Calculated properties

Task: estimate the DD-PBE0 on HSE06 geometries result for a Ta-on-Hf substitution adjacent to a Sc-on-Hf substitution in m-hafnium(IV) oxide (charge +1, spin 1/2, about C1 symmetry, nucleus: O with 3 Hf at 2.04 to 2.18 Å, 2.72 Å from the atom with the most spin) (remark: the sign means little, as η is near 1).
Answer: ¹⁷O CQ 1.39 MHz

Task: estimate the B3LYP-D4/C-PCM with 12 explicit outer waters result for the [Hg(C2O4)2(H2O)3]²⁻ dianion in the aqueous phase (octahedral, singlet, ligand bound by 3 carboxyl O; ligand, in any protonation state: oxalate).
Answer: average Hg–O(carboxyl) bond length 2.292 Å, average Hg–OH₂ bond length 2.605 Å, total number of HBs donated to the outer solvating waters 5 and number of HOH···solute hydrogen bonds from the outer waters 8

Task: estimate the LAK on r2SCAN geometries result for Zn2SnO4 (P4122) with Ti on 6.25% of the Zn sites (1.5×10²¹ cm⁻³) (periodic array of neutral dopants, site beside 6 O, at the undoped r2SCAN lattice, site symmetry 2, no spin-orbit coupling) (remark: not checked against measurements).
Answer: Ti share of the CB edge 1.3 % and CBM exchange splitting ΔEex (minority − majority) 0.016 eV

Q: What does rev-vdW-DF2 give for an ordered monolayer of C6H6O (R-OH → RO* + ½ H2, R = phenyl) on bare (111)-oriented platinum surface (coverage 5 molecules nm⁻², 2 per surface cell) (remark: this kind of calculation missed its lab check; such changes were mostly too negative)?
A: The change in work function after coating (Δφ) is -1.70 eV.

Task: estimate the HSE06 on r2SCAN geometries result for a Zn atom (bonded to 4 O; 3.37 Å from the defect) at interstitial H (charge +1; as a hydroxyl; nearest metals Ga at 2.4 Å, Zn at 2.5 Å, In at 2.6 Å, In at 2.8 Å and Zn at 3.4 Å) in a-InGaZnO (In:Ga:Zn = 1:4:1) (remark: such values missed their lab check; a learned potential made the glass).
Answer: electric quadrupole interaction constant C_Q(⁶⁷Zn) 30.4 MHz

Task: estimate the optB88-vdW//rev-vdW-DF2 result for AlH2Cl(ads) → AlHCl(ads) + H(ads) on RuAl(110) with mixed Al/Ru termination (remark: this method puts whole depositions too far uphill).
Answer: energy change of the surface reaction, each species adsorbed on its own 0.03 eV

Q: What does r2SCAN+rVV10 give for the reaction O-ZnMe* + H2O → O-Zn(OH)* + CH4 (co-reactant's ligand exchange; following O-H* + ZnMe2 → O-ZnMe* + CH4; the grafted Zn is bonded to one O and one OH of the surface) on hydroxylated bixbyite In2O3(111) surface with a bridging OH density of 3.4 nm⁻² (lateral cell area of 1.78 nm²) (remark: this method missed its lab check on barriers)?
A: The Ea from the adsorbed state is 1.34 eV, the transition-state energy relative to the separated reactants is 0.21 eV and the energy barrier of the reverse surface reaction, from adsorbed products is 1.02 eV.

Task: estimate the result of a mean-field microkinetic model on RPBE//rev-vdW-DF2 (worse than guessing on published processes) for CoH(PF3)4/SiH3Cl thermal ALD of CoSi2 (CoH(PF3)4 dosed first) on Co/Si-terminated CoSi2(110) (doses: 10 Pa for 2 s then 100 Pa for 10 s, with 5 s purges) (remark: this model missed its lab check; growth from the precursor alone may be false; some by-products' volatility is assumed; saturation is unsure, as dense layers rebuild the surface; no growth of CoSi2; that may be false, as this functional puts deposition too far uphill; not yet steady).
Answer: net number of Co atoms deposited per unit area per cycle at 100 °C 0.00 atoms/nm² and net number of Si atoms deposited per unit area per cycle at 100 °C 0.0077 atoms/nm²

Task: estimate the r2SCAN result for an O atom (bonded to 1 In and 2 Ga; 2.98 Å from the defect) at an O vacancy holding two H (charge 0; as two H on metals; the missing O was bonded to 2 In and 1 Ga; nearest metals Ga at 1.9 Å, Ga at 2.7 Å, In at 2.9 Å, Ga at 3.2 Å and In at 3.3 Å) in amorphous In-Ga mixed oxide with a molar In-to-Ga ratio of 1:2 (remark: not checked against measurements; a learned potential made the glass; with the core hole its sign may differ).
Answer: initial-state chemical shift of the O 1s binding energy from its mean in the defect-free film 0.07 eV and ΔEB(O 1s, initial state) with respect to the same site in the defect-free cell -0.04 eV

Q: What does DD-PBE0 on HSE06 geometries give for an Al vacancy adjacent to a N-on-O substitution in theta-aluminum(III) oxide (defect charge +1, electron spin 1/2, Al site with 4 Al–O bonds averaging 1.77 Å and O site with 3 O–Al bonds averaging 1.83 Å, symmetry approx. C1)?
A: The combined contribution of all aluminum atoms to the net spin magnetisation is 0.03 electrons, the combined contribution of all nitrogen atoms to the net spin magnetisation is 0.74 electrons and the combined contribution of all oxygen atoms to the net spin magnetisation is 0.23 electrons.

Q: What does HISS give for a Sb-on-Y substitution in C-type yttrium sesquioxide (6-fold O-coordinated Y site, mean distance 2.28 Å, total magnetic moment 1 μB for q = -1 and 0 μB for q = -2) (remark: one charge is never the lowest (negative U); this method missed its lab check)?
A: The double acceptor level (-1/-2) above Ev is 4.82 eV and the double acceptor level (-1/-2) below Ec is 1.60 eV.

Q: What does r2SCAN give for grain boundary diffusion of N along the Σ5 (210)[001] symmetric tilt grain boundary in fcc Cu (remark: this method missed its lab check)?
A: The ΔE_sub of N relative to the most stable N state there is 0.42 eV and the E(N_i) − E(most stable N state there) is 0.00 eV.